DFT results

Task: estimate the DFT-PBEsol result for beta-cristobalite SiO2 (I-42d).
Answer: energy relative to the rutile phase -63.05 meV per atom